First-principles data

Task: estimate the r2SCAN, against HSE06's band edges result for Ru on Ta's site in Ca2AgTaO6 (space group P21/m).
Answer: EC − ED 0.42 eV and distance of the deepest charge transition level from the closer band edge 0.82 eV

Task: estimate the r2SCAN, against HSE06's band edges result for the Ni_i defect in monoclinic gallium oxide.
Answer: EC − ED 0.75 eV and distance of the deepest charge transition level from the closer band edge 2.00 eV